## SrPd₂AsP [I4/mmm, tetragonal]
r²SCAN results
per-atom electron population of the occupied P(3p) states: 3.8
mean energy of the filled phosphorus 3p states measured from the Fermi level: -3.84 eV

## Ba₆AsTe₂Cl₃ [C2/m, monoclinic]
r²SCAN+rVV10 results
formation energy from the elements: -2.12 eV atom⁻¹

## PbNiOsO₆ (lead nickel osmium oxide) [P312, trigonal]
HSE06 results
calculated energy band gap: 0.11 eV

## V₄ZnAlC₂ (vanadium zinc aluminum carbide) [P-6m2, hexagonal]
r²SCAN results
C11: 347 GPa
C12: 79.7 GPa
C13: 109 GPa
C33: 305 GPa
C44: 114 GPa

## NbB2 [I41/amd]
r²SCAN results
intensity reflection coefficient at 450 nm: 62 %
intensity reflection coefficient at 550 nm: 79 %
intensity reflection coefficient at 633 nm: 81 %
intensity reflection coefficient at 650 nm: 81 %

## K₂Ag₄Se₃ (potassium silver selenide) [C2/m, monoclinic]
r²SCAN results
hydrostatic pressure coefficient of the energy gap: -0.1 meV/GPa
calculated volumetric deformation potential of the energy gap: 0.00 eV
calculated aV (lowest direct gap): 0.00 eV
inverse volume compressibility: 32.3 GPa

## ZrTiCo2 [Fm-3m]
r²SCAN results
Ti–Co nearest-neighbor distance: 2.69 Å
Zr–Co nearest-neighbor distance: 2.69 Å

## Ca2CrTaO6 [C2/m]
HSE06 results
calculated direct band gap: 4.31 eV
calculated SOC-corrected band gap: 4.07 eV

## SrCo2GeP [I4mm]
r²SCAN results
Co–P nearest-neighbor distance: 2.17 Å
Co–Ge nearest-neighbor distance: 2.32 Å
Sr–P nearest-neighbor distance: 3.19 Å

## AgAuIn2Se4 [I-42m]
r²SCAN+rVV10 results
Au–Se nearest-neighbor distance: 2.59 Å
In–Se nearest-neighbor distance: 2.61 Å
Ag–Se nearest-neighbor distance: 2.62 Å

## Ba-Mg-Pd-Sn compound BaMgPdSn₂ [P4/nmm, tetragonal]
r²SCAN results
average QTAIM atomic volume of Ba: 27.7 Å³
average QTAIM atomic volume of Mg: 9.0 Å³
average QTAIM atomic volume of Pd: 24.5 Å³
average QTAIM atomic volume of Sn: 36.1 Å³

## C₁₁H₁₁F₂NO₃ [P2₁, monoclinic]
r²SCAN+rVV10 results
per-atom electron population of the occupied C(2p) states: 2.6
occupied C 2p band center relative to the valence band maximum: -4.82 eV
per-atom electron population of the occupied H(1s) states: 0.6
occupied H 1s band center relative to the valence band maximum: -5.47 eV
per-atom electron population of the occupied O(2p) states: 4.6
occupied O 2p band center relative to the valence band maximum: -3.86 eV

## C12H11NO2S2 [P-1]
r²SCAN+rVV10 results
average electron effective mass: 3.60 m₀

## K₂NbTe₃O₁₂ [R-3m, rhombohedral]
r²SCAN results
Te–O nearest-neighbor distance: 1.93 Å
Nb–O nearest-neighbor distance: 1.98 Å
K–O nearest-neighbor distance: 3.13 Å

## La₆Bi₂SbSe₃ [C2/m, monoclinic]
r²SCAN+rVV10 results
mean energy of the filled bismuth 6p states measured from the Fermi level: -2.24 eV
per-atom electron population of the occupied Sb(5s) states: 1.5
mean energy of the filled antimony 5s states measured from the Fermi level: -9.22 eV
per-atom electron population of the occupied Sb(5p) states: 3.7
mean energy of the filled antimony 5p states measured from the Fermi level: -2.39 eV
per-atom electron population of the occupied Se(4p) states: 4.5

## Na₂Ag₂CaCl₆ (sodium silver calcium chloride) [C2/m, monoclinic]
r²SCAN+rVV10 results
hole effective mass at 11° from the c axis: 2.6 m₀
mh* (∥ b): 8.5 m₀
hole effective mass at 11 degrees from the direction perpendicular to the bc plane: 9.9 m₀

## Pu₂Ti₂O₅Se₂ [I4/mmm, tetragonal]
r²SCAN results
plasma frequency: 0.54 eV
root-mean-square Fermi velocity: 1.85 ×10⁵ m/s
ρλ: 349 ×10⁻¹⁶ Ω m²
ħω_p,min: 0.04 eV
maximum Drude plasma frequency: 0.66 eV
ρλ along the most favorable axis: 234 ×10⁻¹⁶ Ω m²

## Mn-Ga-Al compound MnGa₂Al₆ [P-62m, hexagonal]
r²SCAN results
modulus of elasticity in shear: 33.7 GPa
modulus of elasticity: 89.5 GPa
Poisson's ratio ν: 0.33
theoretical density: 4.21 g/cc
inverse volume compressibility: 85.9 GPa
universal anisotropy index A^U: 0.08

## MgSe (magnesium selenide) [Pmmn, orthorhombic]
r²SCAN+rVV10 results
C44: 12.9 GPa
C55: 14.7 GPa
C66: 11.6 GPa

## Ba-Tl compound BaTl₃ [Cmcm, orthorhombic]
r²SCAN results
L*: 84
a* value: 1
b*: 4
CIELAB chroma: 4

## La6UO12 [R-3]
r²SCAN results
modulus of elasticity in shear: 53.1 GPa
modulus of elasticity: 140 GPa
Poisson's ratio ν: 0.32
theoretical density: 6.62 g/cc
inverse volume compressibility: 127 GPa
universal anisotropy index A^U: 0.10

## CoSbO₄ [Cmmm, orthorhombic]
r²SCAN+U results
average QTAIM atomic volume of Co: 7.4 Å³
average QTAIM atomic volume of Sb: 8.8 Å³
average QTAIM atomic volume of O: 11.2 Å³

## MnSnVCl₆ (manganese tin vanadium chloride) [P-31c, trigonal]
r²SCAN+U+rVV10 results
Mn spin moment magnitude (with SOC): 4.49 Bohr magnetons
V spin moment magnitude (with SOC): 2.48 Bohr magnetons

## CdZnO₂ (cadmium zinc oxide) [Pna2₁, orthorhombic]
r²SCAN results
C11: 163 GPa
C12: 118 GPa
C13: 101 GPa
C22: 169 GPa
C23: 109 GPa
C33: 160 GPa

## C5H12BaCl2O11P2 [C2/m]
r²SCAN+rVV10 results
me*[010]: 1.7 m₀
me* (2° from [100]): 9.4 m₀

## Ca2RuZn2 [Immm]
r²SCAN results
Ca-3d N(EF) per eV per Ca atom: 0.33
Ru-4d N(EF) per eV per Ru atom: 0.97
Zn-3d N(EF) per eV per Zn atom: 0.018

## CsKUS₃ (cesium potassium uranium sulfide) [C2/c, monoclinic]
r²SCAN+rVV10 shifted to the HSE06 gap results
index of refraction at 589 nm approximately perpendicular to the bc-plane: 1.93
refractive index nb at 589 nm: 2.06
index of refraction at 589 nm for light polarized 3° from the c-axis: 2.15

## Rb3Sc3TiS8 [R-3m]
r²SCAN+rVV10 results
energy above the ground-state hull: 19 meV per atom
atomisation energy per atom: 4.90 eV atom⁻¹
theoretical density: 3.13 g/cc

## SrCa₃Ge₂ (strontium calcium germanide) [Pmc2₁, orthorhombic]
r²SCAN results
energy above the ground-state hull: 6 meV per atom
atomisation energy per atom: 3.35 eV atom⁻¹
theoretical density: 3.35 g/cc

## Rb₂VS₃ (rubidium vanadium sulfide) [C2/m, monoclinic]
r²SCAN+rVV10 results
me* at 19° from [101]: 1.8 m₀
me* at 3° from [10−1]: 4.3 m₀
me*[010]: 8.4 m₀

## Bi₃SBr₇ [P3m1, trigonal]
r²SCAN+rVV10 shifted to the HSE06 gap results
index of refraction at 589 nm for light polarized perpendicular to the c-axis: 2.62
nc(589 nm): 2.50

## Sc-Mg-Cu compound ScMg₂Cu [Cmcm, orthorhombic]
r²SCAN results
imaginary part of the interband dielectric function at 3 eV: 5.8
imaginary part of the interband dielectric function at 5 eV: 5.7